First-principles data

Nb₂Rh₃Zn [P4/mmm, tetragonal], (110)-oriented surface, t_film = 4.1 Å by r²SCAN → work function 4.26 eV
Hf₅Zn₃ [P4/mmm, tetragonal], (110)-oriented surface, t_film = 11.3 Å by GGA-PBEsol → work function 4.23 eV
InSnSb [R3m], (11-20) surface, 8.5 Å film by LDA → work function 4.54 eV
NdAl2Ge2 [P-3m1], (11-20) surface, 4.2 Å film by GGA-PBEsol → work function 3.85 eV
In₈Se, slab model of the (100) surface, thickness ≈ 11 Å by GGA-PBEsol → work function 3.94 eV
Ta₃In [P4/mmm, tetragonal], (110)-oriented surface, t_film = 9.6 Å by HSE → work function 4.84 eV
Hf4Ru3Ir [I4/mmm], (100) surface, 4.6 Å film by r²SCAN → work function 4.10 eV
PtZn3, (100) film, about 8 Å thick, with Pd for the outermost Pt by rev-vdW-DF2 (remark: doubtful) → work function 4.73 eV
CrPt₅, slab model of the (010) surface, t ≈ 12 Å, outermost Pt atoms replaced with Au by mBEEF → work function 5.10 eV
RuPd2NiGe2 [P42/nmc], (001) surface, 6.4 Å film by GGA-PBEsol → work function 4.78 eV
Y₂ZrN₃ [P3̄m1, trigonal], (101̄0)-oriented surface, t_film = 8.7 Å by r²SCAN → work function 3.41 eV
AlPSiS, neutral S-on-P antisite in a sheet, 48-atom cell by r²SCAN (remark: doubtful: the cell's symmetry or starting geometry may have kept it from a lower structure) → work function 4.38 eV
MoPt₃Pd₃ [P6₃/m, hexagonal], (0001)-oriented surface, t_film = 11.2 Å by GGA-PBEsol → work function 5.29 eV
LaAlGe₂ [Cmcm, orthorhombic], (001)-oriented surface, t_film = 9.4 Å by GGA-PBEsol → work function 3.67 eV
Au₆In₂Sn [C2/m, monoclinic], (100)-oriented surface, t_film = 4.3 Å by HSE (remark: doubtful) → work function 4.21 eV
WMo₂Cr [P4/mmm, tetragonal], (110)-oriented surface, t_film = 6.5 Å by r²SCAN → work function 4.76 eV